DFT results

Pb2STe, sheet / DFT (LDA) (remark: doubtful) / E$_{vac}$ − E$_{CBM}$: 3.47 eV
LiMnF4 (space group P21/c), (010) surface, 11.6 Å film / hybrid DFT (HSE06) / maximum local spin moment: 3.455 μ_B
monoclinic Au$_3$InSbBi (space group P2$_1$/m) / PET-OMat-S (machine-learned potential) / atomic volume: 24.0 Å³/atom
triclinic In$_2$GaPAs$_2$ (space group P1), point defect $\mathrm{Ge_{P}}$, 1 in 6 / hybrid DFT (HSE06) (remark: doubtful: it includes the strain energy of another functional's geometry) / substitution energy: 1.75 eV